Q: What does BLYP give for a two-dimensional structure of TaS2 (biaxial in-plane strain ε = +0.8%)?
A: The vacuum work function is 4.88 eV.

Q: What does DFT (PBEsol) give for a two-dimensional structure of TiSSe (remark: doubtful)?
A: The vacuum work function is 5.50 eV.

Q: What does DFT (r2SCAN) give for a sheet of MoSe2?
A: The vacuum work function is 5.24 eV.

Task: estimate the DFT (PBEsol) result for a two-dimensional structure of ReWTe4.
Answer: vacuum work function 4.30 eV

Q: What does DFT (PBEsol) give for a two-dimensional structure of Ge2WCrTe6 (biaxial in-plane strain ε = +2.4%) (remark: doubtful)?
A: The vacuum work function is 4.78 eV.

Q: What does DFT (PBEsol) give for a two-dimensional structure of Hf4SeS3Te4 (biaxial in-plane strain ε = +2%) (remark: doubtful)?
A: The vacuum work function is 4.68 eV.

Task: estimate the DFT (PBE) result for a two-dimensional structure of FeTaSe4 (ε = +3.6% along the shortest lattice translation, zero transverse strain).
Answer: vacuum work function 4.85 eV

Task: estimate the DFT (PBE) result for a two-dimensional structure of TiSnSe4 (biaxial in-plane strain ε = +2%).
Answer: vacuum work function 5.90 eV

Task: estimate the rev-vdW-DF2 result for a two-dimensional structure of Nb2Se3Te (biaxial in-plane strain ε = +3%) (remark: doubtful).
Answer: vacuum work function 5.68 eV

Task: estimate the DFT (PBE) result for a two-dimensional structure of TaMoS4 (biaxial in-plane strain ε = +4.5%).
Answer: vacuum work function 6.08 eV

Task: estimate the DFT-LDA result for a two-dimensional structure of C (remark: doubtful).
Answer: vacuum work function 4.58 eV

Task: estimate the DFT (PBE) result for a two-dimensional structure of TaSnTe4.
Answer: vacuum work function 4.95 eV

Q: What does rev-vdW-DF2 give for a sheet of SnZnSeTe (remark: doubtful)?
A: The vacuum work function is 4.99 eV.

Q: What does DFT (PBEsol) give for a two-dimensional structure of VOCl?
A: The vacuum work function is 5.20 eV.

Task: estimate the DFT-LDA result for a two-dimensional structure of CoRhS2Br2 (remark: doubtful).
Answer: vacuum work function 5.89 eV

Q: What does DFT (r2SCAN) give for a two-dimensional structure of MoTe2 (biaxial in-plane strain ε = +3%)?
A: The vacuum work function is 4.91 eV.

Task: estimate the hybrid DFT (HSE06) result for a two-dimensional structure of AuInTe2 (remark: doubtful).
Answer: vacuum work function 4.13 eV

Q: What does DFT (PBE) give for a two-dimensional structure of MoZrTaSe6?
A: The vacuum work function is 4.99 eV.

Q: What does RPBE give for a sheet of WTaTe4 (-0.75% biaxial strain in its plane)?
A: The vacuum work function is 4.69 eV.

Q: What does hybrid DFT (HSE06) give for a sheet of FeSe (remark: doubtful: this k-mesh is coarse for a metal)?
A: The vacuum work function is 4.41 eV.

Task: estimate the DFT (PBE) result for a sheet of Mo2Ta2Se3Te5 (on the lattice of Mo2V2Se3Te5) (remark: doubtful).
Answer: vacuum work function 4.57 eV

Q: What does hybrid DFT (HSE06) give for a two-dimensional structure of HfTiSe6 (fixed HfTiS6 cell) (remark: doubtful: this k-mesh is coarse for a metal)?
A: The vacuum work function is 5.81 eV.

Task: estimate the DFT (PBE) result for a sheet of TaMoS2Se2 (+1% biaxial strain in its plane).
Answer: vacuum work function 5.63 eV

Q: What does DFT (PBE) give for a two-dimensional structure of W2SSe3?
A: The vacuum work function is 5.09 eV.

Q: What does PW91 give for a two-dimensional structure of IrRuCl6 (ε = +2% along the shortest lattice translation, zero transverse strain)?
A: The vacuum work function is 5.73 eV.

Task: estimate the DFT (r2SCAN) result for a two-dimensional structure of SnSeTe (remark: doubtful).
Answer: vacuum work function 5.39 eV

Task: estimate the rSCAN result for a two-dimensional structure of Re2Se2STe (remark: doubtful).
Answer: vacuum work function 4.10 eV

Task: estimate the DFT (PBEsol) result for a two-dimensional structure of CuTe (biaxial in-plane strain ε = +4.5%).
Answer: vacuum work function 4.79 eV

Q: What does DFT (PBE) give for a sheet of TaSnS4?
A: The vacuum work function is 5.55 eV.

Q: What does DFT (PBE) give for a two-dimensional structure of WNbS4?
A: The vacuum work function is 5.91 eV.

Q: What does DFT (PBE) give for a two-dimensional structure of NbSnSe4?
A: The vacuum work function is 5.42 eV.

Q: What does DFT (r2SCAN) give for a two-dimensional structure of Hf4Se3S3Te2 (remark: doubtful)?
A: The vacuum work function is 5.03 eV.